| crystal | symmetry | case | functional | result |
|---|---|---|---|---|
| NpO3F | Cmcm, #63 | - | r2SCAN+rVV10 | E_form -2.71 eV atom⁻¹ |
| GeSi10N12 (100) surface | I-43m, #217 | - | r2SCAN | E_surf 2.67 J m⁻² |
| Na3SbS4 | I-43m | ion: Na, by: vacancy, directions: 3 | r2SCAN (on a learned potential's structures, which DFT didn't relax again where its forces were small, with any size correction from that potential's own relaxations) | 3D Na vacancy migration barrier 0.03 eV |
| Ba2Ni3 | P-3m1, #164 | - | PBEsol | E_form -0.06 eV atom⁻¹ |
| spinel-type Li2MoO4 | - | - | r2SCAN | ε_elec from r2SCAN 3.30 |
| 10^20.4 cm⁻³ Ga-doped germanium grown at a temperature of 600 °C | - | - | VASP (PBEsol with hybrid band edges) | log₁₀(p/cm⁻³) 20.40; acceptor ionisation energy 0.00817 eV |
| Cs2Li3InO4 | Ccce, #68 | - | r2SCAN | magnetization M 0.00 μ_B/atom |
| Ag3TaS4 | P-43m, #215 | - | the study of doping limits (r2SCAN+rVV10, against HSE06's band edges) | p-type dopability limit above the valence band edge 0.08 eV; n-type Fermi-level pinning position below the conduction band edge 1.11 eV; min(n-type doping limit below CBM, p-type doping limit above VBM) 0.08 eV |
| W2MoC3 | R32, #155 | - | r2SCAN | magnetization M 0.00 μ_B/atom |
| CsCaRh4Ge4 | P4/mmm, #123 | - | r2SCAN | magnetization M 0.00 μ_B/atom |
| AlPO4 molecular sieve with AFI topology at 5 bar and 370 K | - | adsorption from 10% SF6 in N2, desorption down to 0.02 bar | Our DFT code (PBE-D4) | desorption percentage 38.3 % |
| Mg in Al25Ga7In4N36 | - | - | VASP (PBE+U) | energy level above the valence-band maximum (VBM) 0.4499 eV; log₁₀ of the hole capture coefficient Cp -4.43 cm³/s; luminescence photon energy 3.02 eV; Cn,rad 0.619 10⁻¹³ cm³/s |
| CsRb2BiV2O8 | P-3m1, #164 | - | derived from our DFT code (HSE06), and from the study of self-trapping (r2SCAN, with the carrier's self-interaction removed) | theoretical bandgap minus the depth of the self-trapped hole (STH) level 2.85 eV |
| AgBaN (110) surface | I4/mmm, #139 | - | r2SCAN+rVV10 | E_surf 0.79 J m⁻² |
| Ba2PdAu (210) surface | P21/m, #11 | - | r2SCAN | work function φ 2.35 eV |
| Bi2CdO6 | P-31m, #162 | - | r2SCAN | ρ_calc 8.19 g/cm³; energy above the convex hull of competing phases 67 meV atom⁻¹; cohesive energy Ec 3.48 eV atom⁻¹ |